Calculated properties

DFT-PBE run on KScZr2O6 in P4/mmm finished: formation enthalpy = -2.87 eV atom⁻¹
MACE-MPA-0 (machine-learned potential) run on PbAl2HfO6 in I-42m finished: formation enthalpy = -2.71 eV atom⁻¹
DFT (LDA) run on V3Ga in Cmmm (remark: doubtful: it includes the strain energy of another functional's geometry) finished: formation enthalpy = -0.06 eV atom⁻¹
DFT-PBE run on MnFeCo2 in P4/mmm finished: formation enthalpy = -0.06 eV atom⁻¹
PET-OMAD-S (machine-learned potential) run on Pb3Zn3SSe5 in P3m1 finished: formation enthalpy = -0.47 eV atom⁻¹
PBE+D3(BJ) run on HfTiPtSe6 in P3m1 finished: formation enthalpy = -0.92 eV atom⁻¹
DFT-PBEsol run on CoNiB in Fmmm finished: formation enthalpy = -0.32 eV atom⁻¹
optB88-vdW run on ZrIr3B2 in P6/mmm (remark: doubtful: it includes the strain energy of another functional's geometry) finished: formation enthalpy = -0.55 eV atom⁻¹
DFT-PBE run on Co2AgPd in P2/m, in the ferromagnetic phase (remark: doubtful: it includes the strain energy of another functional's geometry) finished: formation enthalpy = 0.31 eV atom⁻¹
PBE+D3(BJ) run on CSi2O6 in C2 (remark: doubtful: it includes the strain energy of another functional's geometry) finished: formation enthalpy = -2.15 eV atom⁻¹
PBE+D3(BJ) run on BeGeP2 in P3m1 (remark: doubtful: it includes the strain energy of another functional's geometry) finished: formation enthalpy = -0.20 eV atom⁻¹
DFT-r2SCAN run on In4Ga2As3Sb3 in Amm2 (remark: doubtful: it includes the strain energy of another functional's geometry) finished: formation enthalpy = -0.02 eV atom⁻¹
DFT-PBE run on PdAuSn8 in C222 (remark: doubtful: it includes the strain energy of another functional's geometry) finished: formation enthalpy = -0.12 eV atom⁻¹
DFT-PBEsol run on Pd2CuSn in P-6m2 finished: formation enthalpy = -0.14 eV atom⁻¹
DFT-PBE run on Ga3Sn in Cm (remark: doubtful: it includes the strain energy of another functional's geometry) finished: formation enthalpy = 0.06 eV atom⁻¹
SCAN run on ordered Sn0.5Si0.5O2 in C2 (remark: doubtful: it includes the strain energy of another functional's geometry) finished: formation enthalpy = -2.22 eV atom⁻¹
PET-OMAD-S (machine-learned potential) run on Hg2SnSe4 in I-4 finished: formation enthalpy = -0.26 eV atom⁻¹
vdW-DF-cx run on Pb2HfSnO6 in Pmm2 (remark: doubtful: it includes the strain energy of another functional's geometry) finished: formation enthalpy = -2.13 eV atom⁻¹
DFT-PBE run on ordered Sn0.25Si0.75O2 in P3 finished: formation enthalpy = -2.40 eV atom⁻¹
DFT-PBE run on ordered W0.75Mo0.25Se3 in P4/mmm finished: formation enthalpy = 0.20 eV atom⁻¹
DFT-PBE run on NbCrP in Pnma finished: formation enthalpy = -0.73 eV atom⁻¹
DFT-PBE run on BaCdPF in P4/nmm (remark: doubtful: it includes the strain energy of another functional's geometry) finished: formation enthalpy = -1.95 eV atom⁻¹
DFT-PBE run on NbVSi2 in Pmmm finished: formation enthalpy = -0.30 eV atom⁻¹
DFT-r2SCAN run on HfWSi4 in F222 finished: formation enthalpy = -0.32 eV atom⁻¹